Calculated properties

the gas-phase dissociation WF2Cl3 → WFCl3 + F | B2GP-PLYP-D3(BJ)//ωB97X-D3(BJ) (remark: not checked against measurements) | bond dissociation energy D_0 4.61 eV
gas-phase dissociation ZnMeF → ZnF + CH3 | ωB97M-V//ωB97X-D3(BJ) (remark: not checked against measurements) | bond dissociation energy D_0 3.28 eV
gas-phase bond fission of InHBr2 yielding InBr2 + H | CCSD(T)//ωB97X-D3(BJ) (remark: not checked against measurements) | bond dissociation energy D_0 2.80 eV
the gas-phase dissociation 1-C6H12 → nPr + allyl, parent molecule: 1-hexene, allyl: allyl radical | ωB97M-V//ωB97X-D3(BJ) (remark: not checked against measurements) | bond dissociation energy D_0 3.12 eV
gas-phase dissociation RhCp(PMe3) → Rh(PMe3) + Cp | B2GP-PLYP-D3(BJ)//ωB97X-D3(BJ) (remark: not checked against measurements; a ground state's spin is unsure) | bond dissociation energy D_0 2.94 eV
gas-phase bond fission of OCH2CF3 yielding CF3CH2 + O, parent molecule: 2,2,2-trifluoroethoxyl radical | CCSD(T)//ωB97X-D3(BJ) (remark: not checked against measurements) | bond dissociation energy D_0 3.81 eV
gas-phase bond fission of SbFCl2 yielding SbCl2 + F | CCSD(T)//ωB97X-D3(BJ) (remark: not checked against measurements) | bond dissociation energy D_0 4.69 eV
gas-phase dissociation TaF5(NMe3) → TaF4(NMe3) + F | PBE0-D3(BJ)//ωB97X-D3(BJ) (remark: not checked against measurements) | bond dissociation energy D_0 6.10 eV
gas-phase dissociation AlH2(SMe) → AlH(SMe) + H | B2GP-PLYP-D3(BJ)//ωB97X-D3(BJ) (remark: not checked against measurements) | bond dissociation energy D_0 3.48 eV
the gas-phase dissociation GeCl2(NMe2)2 → GeCl2(NMe2) + NMe2 | ωB97M-V//ωB97X-D3(BJ) (remark: not checked against measurements) | bond dissociation energy D_0 3.00 eV
gas-phase dissociation BHMe2 → BHMe + CH3 | ωB97M-V//ωB97X-D3(BJ) (remark: not checked against measurements) | bond dissociation energy D_0 4.53 eV
the gas-phase dissociation InF2Br → InFBr + F | r2SCAN-D4//ωB97X-D3(BJ) (remark: not checked against measurements) | bond dissociation energy D_0 4.35 eV
gas-phase bond fission of GeH(CF3) yielding Ge(CF3) + H | r2SCAN-D4//ωB97X-D3(BJ) (remark: not checked against measurements) | bond dissociation energy D_0 2.86 eV
gas-phase dissociation GeF4(py) → GeF3(py) + F, py: pyridine | r2SCAN-D4//ωB97X-D3(BJ) (remark: not checked against measurements) | bond dissociation energy D_0 5.31 eV
vapor-phase CF3CH=CHF splitting into neutral CHFCHCF2 and F fragments, parent molecule: (E)-1,3,3,3-tetrafluoropropene | ωB97M-V//ωB97X-D3(BJ) (remark: not checked against measurements) | bond dissociation energy D_0 4.97 eV
gas-phase dissociation SnH2(NCMe) → SnH2 + MeCN, NCMe: acetonitrile | CCSD(T)//ωB97X-D3(BJ) (remark: not checked against measurements) | bond dissociation energy D_0 0.57 eV
gas-phase Co(CO)2(NO)(NH3) fragmentation yielding Co(CO)2(NH3) and NO | ωB97M-V//ωB97X-D3(BJ) (remark: not checked against measurements; spin-contaminated) | bond dissociation energy D_0 1.78 eV
gas-phase dissociation Si(OMe)2(OtBu) → Si(OMe)(OtBu) + OCH3 | B2GP-PLYP-D3(BJ)//ωB97X-D3(BJ) (remark: not checked against measurements) | bond dissociation energy D_0 2.88 eV
gas-phase dissociation SnH2(OMe)2 → SnH2(OMe) + OCH3 | r2SCAN-D4//ωB97X-D3(BJ) (remark: not checked against measurements) | bond dissociation energy D_0 3.07 eV
the gas-phase dissociation AlMe(PH3) → Al(PH3) + CH3 | r2SCAN-D4//ωB97X-D3(BJ) (remark: not checked against measurements) | bond dissociation energy D_0 2.49 eV
gas-phase bond fission of RuCl2Br2 yielding RuClBr2 + Cl | r2SCAN-D4//ωB97X-D3(BJ) (remark: not checked against measurements) | bond dissociation energy D_0 2.66 eV
gas-phase bond fission of SbFBr2 yielding SbBr2 + F | CCSD(T)//ωB97X-D3(BJ) (remark: not checked against measurements) | bond dissociation energy D_0 4.59 eV
gas-phase dissociation ZnCl2(py) → ZnCl2 + pyridine, py: pyridine | ωB97M-V//ωB97X-D3(BJ) (remark: not checked against measurements) | bond dissociation energy D_0 1.09 eV
gas-phase dissociation Si(CH2tBu)(OMe)3 → Si(CH2tBu)(OMe)2 + OCH3 | ωB97M-V//ωB97X-D3(BJ) (remark: not checked against measurements) | bond dissociation energy D_0 5.28 eV
gas-phase MoBr2(CO)4 fragmentation yielding MoBr2(CO)3 and CO | r2SCAN-D4//ωB97X-D3(BJ) (remark: not checked against measurements; a ground state's spin is unsure) | bond dissociation energy D_0 1.07 eV
gas-phase bond fission of BClBr2 yielding BBr2 + Cl | ωB97M-V//ωB97X-D3(BJ) (remark: not checked against measurements) | bond dissociation energy D_0 5.13 eV
gas-phase RuI(CO)2 fragmentation yielding RuI(CO) and CO | PBE0-D3(BJ)//ωB97X-D3(BJ) (remark: not checked against measurements; a ground state's spin is unsure) | bond dissociation energy D_0 2.27 eV
gas-phase dissociation GeF4(PMe3) → GeF4 + PMe3 | ωB97M-V//ωB97X-D3(BJ) (remark: not checked against measurements) | bond dissociation energy D_0 0.84 eV
gas-phase bond fission of Sn(GeH3)Cl3 yielding Sn(GeH3)Cl2 + Cl | r2SCAN-D4//ωB97X-D3(BJ) (remark: not checked against measurements) | bond dissociation energy D_0 3.61 eV
gas-phase bond fission of LaOCl yielding LaO + Cl | CCSD(T)//ωB97X-D3(BJ) (remark: not checked against measurements) | bond dissociation energy D_0 4.79 eV
gas-phase dissociation B(NMe3) → B + NMe3 | r2SCAN-D4//ωB97X-D3(BJ) (remark: not checked against measurements) | bond dissociation energy D_0 1.11 eV
gas-phase dissociation (SiMe2OMe)2O → (CH3)2SiOSi(CH3)2OCH3 + OCH3, parent molecule: 1,3-dimethoxytetramethyldisiloxane | r2SCAN-D4//ωB97X-D3(BJ) (remark: not checked against measurements) | bond dissociation energy D_0 4.88 eV